Calculated properties

Compound; Symmetry; System; Theory; Remark; E_f [eV]
ScIn3S6; P21/m; neutral S vacancy (site 1 of 6), 40-atom cell, from the pure elements; PBEsol; -; 1.73
MoWSe3Te; Pmm2; neutral tungsten vacancy (next to 4 Se and 2 Te), 24-atom supercell, referenced to the pure elements; HSE06; doubtful: it includes the strain energy of another functional's geometry; 4.40
CdHg3Zn2S6; Cm; neutral Cd-on-Zn antisite (site 1 of 2), 36-atom cell, from the pure elements; r2SCAN; doubtful: it includes the strain energy of another functional's geometry; 0.26
Mo2TaZrS8; P-6m2; neutral sulfur vacancy (site 3 of 4), 36-atom supercell, referenced to the pure elements; HSE06; doubtful: it includes the strain energy of another functional's geometry; 3.35